DFT-PBEsol gives As-site F in cubic BAs (F-43m) (neutral, F relaxed off-center) (remark: from a small supercell, whose images affect the defect strongly) a minimum fluorine–boron separation within the combined coordination environment of F and its starting site of 1.42 angstrom, a radial force constant for the shortest F–B contact (counting B atoms neighbouring F or its unrelaxed site) of 17.8 eV/Å², a d(F–B) for the 2nd–4th closest B neighboring F or its starting site of 2.58 angstrom and a k_stretch(F–B) for the 2nd–4th closest B to F among those adjacent to it or to its initial site of 0.1 eV/Å².